{"compound": "ordered Sr0.5Ca0.5InAlTe2.5Se1.5", "space_group": "P1", "method": "M06-SX", "remark": "doubtful: it includes the strain energy of another functional's geometry", "energy relative to the composition-weighted average of SrCaIn2Al2Te8 and SrCaIn2Al2Se8 in their P422 forms [meV per atom]": 19.17}
{"compound": "ordered Sr0.5Ca0.5InAlTe2Se2", "space_group": "P2", "method": "M06-SX", "remark": "doubtful: it includes the strain energy of another functional's geometry", "energy relative to the composition-weighted average of SrCaIn2Al2Te8 and SrCaIn2Al2Se8 in their P422 forms [meV per atom]": 22.65}